formula & system & theory & remark & ⁷¹Ga quadrupole coupling C_Q (eQV_zz/h) [MHz] \\
\hline
amorphous-phase InGaZnO4 & Ga atom (bonded to 4 O; 3.00 Å from the defect) at an O vacancy holding one H (charge +1; as H on metal; the missing O was bonded to 2 In, 1 Ga and 1 Zn; nearest metals In at 2.0 Å, Zn at 2.1 Å, Ga at 2.2 Å, In at 2.8 Å and Zn at 3.2 Å) & LAK on r²SCAN geometries & such values missed their lab check; a learned potential made the glass & 18.4 \\